Calculated properties

amorphous In-Ga mixed oxide with a molar In-to-Ga ratio of 1:5, O atom (bonded to 1 In and 3 Ga; 3.97 Å from the defect) at an O vacancy holding one H (charge -1; as H on metal; the missing O was bonded to 3 Ga; nearest metals Ga at 1.9 Å, Ga at 2.0 Å, Ga at 2.6 Å, Ga at 3.2 Å and Ga at 3.4 Å) | r²SCAN (remark: not checked against measurements; a learned potential made the glass; metals trap two of the electrons, and in HSE06 such forms are almost never as stable as charge +1; without the cell's charged background, about 0.2 eV higher per unit of positive charge; with the core hole its sign may differ) | initial-state contribution to the O 1s binding energy shift from the average over O atoms in the defect-free film 0.43 eV | initial-state chemical shift of the O 1s XPS binding energy from the same atom's defect-free value 0.04 eV
clean (0001) surface of ruthenium, reaction MoCl5 → MoCl4* + Cl* at a full inhibitor layer of aniline (bound by aniline → C6H6N* + ½ H2; 1.9 per nm²), less one molecule per cell,, slab cell with a surface area of 1.57 nm² | r2SCAN+rVV10 (remark: an unconfirmed saddle; other bonds change too) | partial charge of the reacting Ru atom at the transition state from Bader analysis 0.15 e | partial charge of the reacting Mo atom at the transition state from Bader analysis 1.23 e | partial charge of the reacting Cl atom at the transition state from Bader analysis -0.55 e
CCl₂Br⁺ formation from gas-phase CFCl₂Br (e⁻ + CFCl₂Br → CCl₂Br⁺ + F + 2e⁻) | CCSD(T)//ωB97X-D3(BJ) | reaction threshold energy from thermochemistry at 0 K 12.45 eV
H-passivated Si(111) slab, one H per top Si atom, with 1.7 HCl per square nanometre adsorbed on it, A = 1.15 nm² per surface cell | rev-vdW-DF2//r2SCAN+rVV10 (remark: a rebuilt layer, which a real surface needn't reach; r2SCAN+rVV10 missed its lab check on level shifts) | vacuum potential energy step change from the unmodified surface, relative to the deep-slab potential 0.45 eV
gas-phase dissociative electron attachment e⁻ + Hacac → CH3C(OH)CHCO + CH3⁻, parent molecule: acetylacetone (enol) | CCSD(T)//ωB97X-D3(BJ) (remark: not checked against measurements) | reaction threshold energy from thermochemistry at 0 K 3.72 eV
gaseous C2H3F, name: fluoroethylene | ωB97M-V//ωB97X-D3(BJ) | positive-ion energy change on relaxing from the neutral's geometry -0.33 eV
WCl₂ (tungsten chloride) [Cmce, orthorhombic] | rev-vdW-DF2 (remark: not checked against measurements) | harmonic formation enthalpy at 298 K relative to solid W and gaseous Cl₂ at 1 bar -0.842 eV atom⁻¹
hexagonal GaN, Sn–Li complex (SnGa–LiGa), C1-symmetric defect with net charge 0 | r²SCAN | ⟨d(Li–N)⟩ over 3 N neighbors of the defect Li 1.979 Å | net spin magnetic moment 1 μB